Simulation summary

Task: estimate the DFT (LDA) result for monoclinic Ca5CoO6 (C2/m).
Answer: maximum atom-resolved spin moment 2.530 μ_B

Q: What does hybrid DFT (HSE06) give for rhombohedral La2FePdO6 (R-3) (remark: not the ground state)?
A: The maximum atom-resolved spin moment is 4.057 μ_B.